Computed values

* α-cristobalite SiO2(101) surface with 4.9 single silanols/nm², etch step (*O)3Zr(OH) + HF(g) + H2O(g) → (*O)3ZrF + H2O(g) + H2O(g) (HF replacing OH, with H2O as the proton's relay; Zr in place of the reacting Si atom), 1.63 nm² cell: r2SCAN+rVV10 (remark: the saddle covers only a later part of the step; the saddle may be that of another motion; charges from the smooth valence density) net atomic charge of the reacting Zr in the TS from Bader analysis 2.67 e, net atomic charge of the reacting F in the TS from Bader analysis -0.74 e